Computed values

r2SCAN+rVV10 + transition-state theory with a kT/h prefactor predicts that an N dangling bond (backed by two Si and one Ga) near the interface of Si3N4 on the polar faces of GaN (1.5 Å into the amorphous Si3N4 from interface 1, the Ga face, (0001), of GaN against Si3N4, total charge 0, reaction: N-H + H′2 → N-H′ + HH′) (remark: one path at one site in one model; not checked against measurements) has a log10 of the zero-point-corrected forward rate per second (at 125 °C) of -4.1, a log10 of the zero-point-corrected forward rate per second (at 400 °C) of 3.1, a log10 of the zero-point-corrected reverse rate per second (at 125 °C) of -4.1 and a log10 of the zero-point-corrected reverse rate per second (at 400 °C) of 3.1.

HSE06 + transition-state theory with a kT/h prefactor gives a silicon dangling bond with back bonds to two oxygen atoms and one silicon atom near the interface of SiO2 with Si0.75Ge0.25(110) strained to match the silicon lattice (1.4 Å into the amorphous SiO2 from interface 1, total charge +1, reaction: Si-H + H on an anion → bare Si + H2) (remark: one path at one site in one model; this method missed its lab check) a log10 of the zero-point-corrected forward rate per second (at 125 °C) of 9.2, a log10 of the zero-point-corrected forward rate per second (at 400 °C) of 11.0, a log10 of the zero-point-corrected reverse rate per second (at 125 °C) of 9.0 and a log10 of the zero-point-corrected reverse rate per second (at 400 °C) of 10.8.

RPBE + transition-state theory with a kT/h prefactor gives a near-interface Si dangling-bond defect backed by one N and two C at nitrided SiO2 on 4H-SiC(11-20) (0.6 Å into the 4H-SiC from interface 2, total charge 0, reaction: Si• + NH3 → Si-NH2 + H) (remark: one path at one site in one model; the bonds that change differ from those named; not checked against measurements) a log10 of the zero-point-corrected forward rate per second (at 125 °C) of -6.4, a log10 of the zero-point-corrected forward rate per second (at 400 °C) of 1.7, a log10 of the zero-point-corrected reverse rate per second (at 125 °C) of 7.6 and a log10 of the zero-point-corrected reverse rate per second (at 400 °C) of 10.0.

HISS + transition-state theory with a kT/h prefactor predicts that a near-interface N dangling bond with mixed back bonds (two Ga, one Al) for Si3N4 on polar-oriented Al0.25Ga0.75N (0.8 Å into the Al0.25Ga0.75N from interface 2, the N face, (000-1), of Al0.25Ga0.75N against Si3N4, total charge +1, reaction: N-H + H on an anion → bare N + H2) (remark: one path at one site in one model; an end point may not be fully relaxed; more than one step, with one saddle converged; the path dips below its start; a lower spin state wasn't relaxed; not checked against measurements) has a log10 of the zero-point-corrected forward rate per second (at 125 °C) of -60.8 and a log10 of the zero-point-corrected forward rate per second (at 400 °C) of -30.4.

r2SCAN + transition-state theory with a kT/h prefactor gives an N dangling bond (backed by three Ga) near the interface of Al2SiO5 on GaN(0001) (1.0 Å into the GaN from interface 2, the N face, (000-1), of GaN against Al2SiO5, total charge 0, reaction: N• + H2 → N-H + H) (remark: one path at one site in one model; not checked against measurements) a log10 of the zero-point-corrected forward rate per second (at 125 °C) of 10.8, a log10 of the zero-point-corrected forward rate per second (at 400 °C) of 11.9, a log10 of the zero-point-corrected reverse rate per second (at 125 °C) of 6.3 and a log10 of the zero-point-corrected reverse rate per second (at 400 °C) of 9.2.

r2SCAN+rVV10 + transition-state theory with a kT/h prefactor gives N_2O≡Si dangling bond near the Si(001)/Si4O5N2 interface (4.1 Å into the amorphous Si4O5N2 from interface 1, total charge 0, reaction: Si-F + H2O → Si-OH + HF) (remark: one path at one site in one model; an end point may not be fully relaxed; not checked against measurements) a log10 of the zero-point-corrected forward rate per second (at 125 °C) of -7.2 and a log10 of the zero-point-corrected forward rate per second (at 400 °C) of 1.3.

HSE06 + transition-state theory with a kT/h prefactor predicts that an O vacancy in the near-interface region of SiO2 on strained Si0.5Ge0.5(001) (matched to Si) (0.9 Å into the Si0.5Ge0.5 from interface 1, total charge +1, reaction: Si-H-Si → Si-Si + H on a nearby anion) (remark: one path at one site in one model; not checked against measurements) has a log10 of the zero-point-corrected forward rate per second (at 125 °C) of -9.1, a log10 of the zero-point-corrected forward rate per second (at 400 °C) of 0.1, a log10 of the zero-point-corrected reverse rate per second (at 125 °C) of 2.5 and a log10 of the zero-point-corrected reverse rate per second (at 400 °C) of 7.0.

r2SCAN + transition-state theory with a kT/h prefactor gives a regular silicon-silicon bond near the interface of SiO2 with (001) silicon (structural model 2) (1.9 Å into the Si from interface 1, total charge 0, reaction: Si-Si + H2 → Si-H + H-Si) (remark: one path at one site in one model; not checked against measurements) a log10 of the zero-point-corrected forward rate per second (at 125 °C) of -10.0, a log10 of the zero-point-corrected forward rate per second (at 400 °C) of -0.4, a log10 of the zero-point-corrected reverse rate per second (at 125 °C) of -9.7 and a log10 of the zero-point-corrected reverse rate per second (at 400 °C) of -0.2.